Simulation summary

## reaction Rh(EtCp)(chd)* + O* → Rh(chd)* + cyclo[C(CH2CH3)CH(O)CHCHCH]* on Rh(100), chd: 1,3-cyclohexadiene
harmonic transition-state theory on optB88-vdW//rev-vdW-DF2 results
remark: the same calculation in rev-vdW-DF2 missed its lab check on barriers; the path may rise further; only an estimate, as no saddle converged
log10 of the forward rate constant in s⁻¹ at 200 °C, per site at unit coverages: 7.5
log10 of the forward rate constant in s⁻¹ at 300 °C, per site at unit coverages: 8.4
log10 of the forward rate constant in s⁻¹ at 400 °C, per site at unit coverages: 9.0
log10 of the reverse rate constant in s⁻¹ at 300 °C, per site at unit coverages: -7.5

## Ir(acac)(CO)2* → Ir(acac)(CO)* + CO* (acac = acetylacetonate) on Ir(111) with a preadsorbed NH layer of 3.7 per nm², 1.61 nm² cell, acac: acetylacetonate
harmonic transition-state theory on RPBE//rev-vdW-DF2 results
remark: the layer has a lower arrangement that the search missed; the search may have missed a lower arrangement of the layer; may be too fast, as any rise to the separated fragments isn't counted
log10 of the forward rate coefficient in s⁻¹ at 200 °C: 7.9
log10 of the forward rate coefficient in s⁻¹ at 300 °C: 8.8
log10 of the forward rate coefficient in s⁻¹ at 400 °C: 9.5
log10 of the probability of reaction per impinging gas molecule at 300 °C, provided the layer does not block it: -7.0